hafnium germanate (space group #14) by DFT-PBE => hole mass (harmonic mean over directions) 1.874 m_e, shear modulus (Hill average) 106.9 GPa, Young's modulus (Hill average) 273.1 GPa, Poisson's ratio (Hill average) 0.277, longitudinal speed of sound in a polycrystal 6.670 km/s
Ba6SiGeO10 (space group I-42m), -1% biaxial strain in the (110) plane by DFT-r2SCAN => strain normal to the (110) plane 0.939 %
CdMnS2 (space group P3m1), on the lattice of CdMnSe2 by DFT-PBE => largest spin moment on one atom 4.410 μB
MgCdS2 (space group #122) by DFT-HSE06 => theoretical band gap 3.31 eV